Computed values

[PET-OMat-S (machine-learned potential)] A-type Lu2O3 (space group P-3m1), Sc substituting for Lu, under -1.5% of biaxial strain in the (0001) plane, 1 in 12: substitution energy E_sub = 0.46 eV
[GGA-PBE] In2GaAlO6 (space group R3): CBM effective mass = 0.22 m_0